PbYCuS3 [Pnma], (001) surface, against: CdTe by band alignment (HSE06, as a correction to r²SCAN+rVV10) -> E_CBM − E_CBM(CdTe) for the most stable facet in HSE06 2.03 eV, HSE06 hole injection barrier from CdTe at the lowest-energy surface -1.12 eV, lowest carrier injection barrier from CdTe calculated with the HSE06 hybrid functional -1.12 eV